crystal, space group, case, method, electronic density of states near the Fermi level (within about 0.2 eV) [states/eV per atom], maximum local spin moment [Bohr magnetons]
Mn2AsSb (11-20), "P-6m2, No. 187", 3.7 Å thick film, GGA-PBEsol, 0.621, 2.807